We ran PBEsol+D3(BJ) on MgHg3S2Te2 (R3m) (-2% biaxial strain in the (0001) plane) and found that its total energy per atom referenced to zero strain is 5.952 meV/atom and its average in-plane stress (tensile positive) is -1.631 GPa.

We ran HSE06+D3(BJ) on BiIn2SbTe6 (Cm) (+6.75% shear strain between [100] and [010]) and found that its total energy per atom referenced to zero strain is 6.207 meV/atom and its shearing stress is 0.942 GPa.

When WZ AlAs (-3.6% uniaxial strain along [0001]) is calculated with GFN1-xTB (tight binding), the total energy per atom referenced to zero strain is 10.49 meV/atom and the uniaxial stress (+ tensile, − compressive) is -4.268 GPa.

When AgBS2 (I-42d) (-3% biaxial strain in the (001) plane) is calculated with PET-OMat-S+D3(BJ) (machine-learned potential), the total energy per atom referenced to zero strain is 11.30 meV/atom and the average in-plane stress (tensile positive) is -4.045 GPa.

When Cd3Se2Te (P3m1) (+1.5% biaxial strain in the (0001) plane) is calculated with r2SCAN, the total energy per atom referenced to zero strain is 3.303 meV/atom and the average in-plane stress (tensile positive) is 1.126 GPa.

We ran PET-OMat-S (machine-learned potential) on Mn4GaAl (Cmmm) (-1.2% biaxial strain in the (001) plane) and found that its total energy per atom referenced to zero strain is 3.975 meV/atom and its average in-plane stress (tensile positive) is -4.745 GPa.

When CdZnIn4O8 (R3m) (-0.8% biaxial strain in the (0001) plane) is calculated with MACE-MPA-0 (machine-learned potential), the total energy per atom referenced to zero strain is 1.319 meV/atom and the average in-plane stress (tensile positive) is -1.925 GPa.

We ran rev-vdW-DF2 on rock-salt SrO (Fm-3m) (-1.6% uniaxial strain along [111]) and found that its total energy per atom referenced to zero strain is 1.917 meV/atom and its uniaxial stress (+ tensile, − compressive) is -2.155 GPa.

We ran r²SCAN+D3(BJ)-ATM on CsKAg2ZrS4 (P2) (+1.2% biaxial strain in the (010) plane) and found that its total energy per atom referenced to zero strain is 1.403 meV/atom and its average in-plane stress (tensile positive) is 0.662 GPa.

When GaAl3N4 (P-4m2) (-2.4% biaxial strain in the (001) plane) is calculated with OFR2, the total energy per atom referenced to zero strain is 11.31 meV/atom and the average in-plane stress (tensile positive) is -7.224 GPa.

We ran PBEsol on B3N2P (I-4m2) (+3% uniaxial strain along [100]) and found that its total energy per atom referenced to zero strain is 11.31 meV/atom and its uniaxial stress (+ tensile, − compressive) is 15.73 GPa.

We ran PBEsol on ScGaN2 (R-3m) (+2% uniaxial strain along [0001], other dimensions held) and found that its total energy per atom referenced to zero strain is 5.257 meV/atom and its uniaxial stress (+ tensile, − compressive) is 8.348 GPa.

When Sc4TiO8 (C2/m) (+1.5% biaxial strain in the (010) plane) is calculated with r2SCAN, the total energy per atom referenced to zero strain is 4.499 meV/atom and the average in-plane stress (tensile positive) is 3.894 GPa.

When Cd2SSe (R3m) (-3% biaxial strain in the (0001) plane) is calculated with r2SCAN, the total energy per atom referenced to zero strain is 15.03 meV/atom and the average in-plane stress (tensile positive) is -2.837 GPa.

We ran MACE-MPA-0 (machine-learned potential) on SnSi7 (R3) (+4.5% biaxial strain in the (0001) plane) and found that its total energy per atom referenced to zero strain is 30.25 meV/atom and its average in-plane stress (tensile positive) is 5.096 GPa.

We ran r2SCAN on Zn2Ge2P2SbAs (P1) (+2.4% biaxial strain in the (001) plane, other dimensions held) and found that its total energy per atom referenced to zero strain is 12.29 meV/atom and its average in-plane stress (tensile positive) is 3.452 GPa.

We ran vdW-DF3-opt1 on BaWF6 (Fm-3m) (-2% uniaxial strain along [001]) and found that its total energy per atom referenced to zero strain is 3.900 meV/atom and its uniaxial stress (+ tensile, − compressive) is -2.792 GPa.

When wurtzite InP (+0.5% uniaxial strain along [1-100]) is calculated with Vashishta (force field), the total energy per atom referenced to zero strain is 0.163 meV/atom and the uniaxial stress (+ tensile, − compressive) is 0.407 GPa.

When ZnS (P3m1) (+5.4% shear strain between [0001] and [1-100]) is calculated with MACE-MPA-0 (machine-learned potential), the total energy per atom referenced to zero strain is 4.865 meV/atom and the shearing stress is 1.431 GPa.

When Rb2ZnGeSe4 (I-42m) (-3% biaxial strain in the (100) plane) is calculated with LDA, the total energy per atom referenced to zero strain is 11.30 meV/atom and the average in-plane stress (tensile positive) is -2.387 GPa.

When rock-salt ZnO (Fm-3m) (-0.75% uniaxial strain along [001]) is calculated with LDA, the total energy per atom referenced to zero strain is 0.273 meV/atom and the uniaxial stress (+ tensile, − compressive) is -1.203 GPa.

When MgCdSSe (P3m1) (-1.5% biaxial strain in the (0001) plane) is calculated with PET-OMAD-S (machine-learned potential), the total energy per atom referenced to zero strain is 2.991 meV/atom and the average in-plane stress (tensile positive) is -1.284 GPa.

When CsCl-type CoGa (+1% uniaxial strain along [001]) is calculated with LAK, the total energy per atom referenced to zero strain is 0.480 meV/atom and the uniaxial stress (+ tensile, − compressive) is 0.855 GPa.

When RbTlCuAuI4 (C2) (+1% uniaxial strain along [100], other dimensions held) is calculated with r²SCAN+D3(BJ), the total energy per atom referenced to zero strain is 0.347 meV/atom and the uniaxial stress (+ tensile, − compressive) is 0.285 GPa.